First-principles data

KO8P2Ta (P-3) was studied in HSE06 hybrid DFT, where its calculated energy band gap equals 5.36 eV.
LiAu2F8 (C2/m) was studied in HSE06 hybrid DFT, where its calculated energy band gap equals 1.01 eV.
AuBiYb (P63mc) was studied in HSE06 hybrid DFT, where its calculated energy band gap equals 0.00 eV.
MgS4Ti2 (C2) was studied in HSE06 hybrid DFT, where its calculated energy band gap equals 0.52 eV.